At the AM05 level, NbCu2 (Immm) (on the lattice of NbNi2) shows a density of states within about 0.2 eV of the Fermi level of 0.629 states/eV per atom and a mean Fermi velocity of 3.765 10⁵ m/s.
At the r2SCAN+rVV10 level, Cu4Si (#87) (uniaxially strained by +1.5% along [001]) shows a density of states within about 0.2 eV of the Fermi level of 0.250 states/eV per atom, an energy relative to the unstrained cell of 0.916 meV/atom and a uniaxial stress, positive in tension of 1.786 GPa.
At the GAM level, NiAs-type IrSn (under 3 GPa pressure) shows a density of states within about 0.2 eV of the Fermi level of 0.390 states/eV per atom and a mean Fermi velocity of 7.797 10⁵ m/s.
According to GGA-PBEsol, DyV2O6 (#162) has a density of states within about 0.2 eV of the Fermi level of 1.263 states/eV per atom, a spin polarisation near the Fermi level of -99.96 % and a largest spin moment on one atom of 4.784 μB.
According to SOGGA, RhPt (P4/nmm) has a density of states within about 0.2 eV of the Fermi level of 1.606 states/eV per atom, a mean Fermi velocity of 3.546 10⁵ m/s, a Drude plasma energy (mean over directions) of 7.689 eV, a Drude plasma energy (in the basal plane) of 8.025 eV, a Drude plasma energy (along c) of 6.970 eV and a resistivity times mean free path, ρλ (mean over directions) of 4.255 10⁻¹⁶ Ω m².
According to LDA, Zn5Ag (#123) has a density of states within about 0.2 eV of the Fermi level of 0.318 states/eV per atom.
According to GGA-PBEsol, MoPd5 (#65) has a density of states within about 0.2 eV of the Fermi level of 0.885 states/eV per atom, a shear modulus (Hill average) of 91.07 GPa, a Young's modulus (Hill average) of 240.2 GPa, a Poisson's ratio (Hill average) of 0.319, a longitudinal speed of sound in a polycrystal of 5.360 km/s and a transverse speed of sound in a polycrystal of 2.764 km/s.
At the r²SCAN level, Ta4Ge3Sn (#6) shows a density of states within about 0.2 eV of the Fermi level of 0.515 states/eV per atom.